Crystal	Space group	Method	Shear modulus [GPa]	Elastic modulus (E) [GPa]
WNi2Ir	Cmcm	r2SCAN meta-GGA	112	299